Calculations on Al on the Cd site in ordered CdSe₀.₇₅S₀.₂₅ [No. 215] (site fraction 1/16) with PET-OMat-S (machine-learned potential) yield a substitution energy E_sub of -0.36 eV. Calculations on B on the Ga site in GaN (site fraction 1/18) with DFT-LDA (remark: doubtful: it includes the strain energy of another functional's geometry) yield a substitution energy E_sub of 0.11 eV. With DFT (PBEsol), we obtain for B on the C site in Nb₂InC MAX phase (site fraction 1/8) a substitution energy E_sub of 0.22 eV. Calculations on As on the S site (site 2 of 2) in Cd₃S₂Se [No. 156] (site fraction 1/8) with r2SCAN meta-GGA yield a substitution energy E_sub of 2.43 eV. Calculations on Sc on the Zr site in ordered Hf₀.₅Zr₀.₅Mo₂ [No. 216] (site fraction 1/4) with optB88-vdW (remark: doubtful: it includes the strain energy of another functional's geometry) yield a substitution energy E_sub of 0.29 eV. With DFT-LDA, we obtain for Te on the I site (3-fold site) in Cr₅P₄I₄ [No. 156] (site fraction 1/8) (remark: doubtful: it includes the strain energy of another functional's geometry) a substitution energy E_sub of 0.81 eV. Calculations on Sb on the Mo site in MoRe₃S₄Te₄ [No. 160] (site fraction 1/4) with r2SCAN+D3(BJ) (remark: doubtful: it includes the strain energy of another functional's geometry) yield a substitution energy E_sub of 3.03 eV. With DFT (PBE), we obtain for Cu on the Ni site in Ni₂B [No. 140] (site fraction 1/16) a substitution energy E_sub of 0.57 eV. Calculations on Ge substituting for As (site 1 of 4) in Ga5PAs4 [Cm] (1 in 20) with PBE+D3 (remark: doubtful: it includes the strain energy of another functional's geometry) yield a substitution energy E_sub of 1.14 eV. Calculations on Zn on the Ga site (site 2 of 5) in InGa₅As₆ [No. 156] (site fraction 1/20) with r2SCAN+D3(BJ)-ATM yield a substitution energy E_sub of 0.62 eV. With DFT (PBEsol), we obtain for Ga on the Al site (site 2 of 4) in AgAl [No. 6] (site fraction 1/16) a substitution energy E_sub of 0.09 eV. With r2SCAN meta-GGA, we obtain for Al on the Si site (next to 5 Si and 5 W) in ordered W₀.₇₅Mo₀.₂₅Si₂ [No. 47] (site fraction 1/16) (remark: doubtful: it includes the strain energy of another functional's geometry) a substitution energy E_sub of 0.08 eV.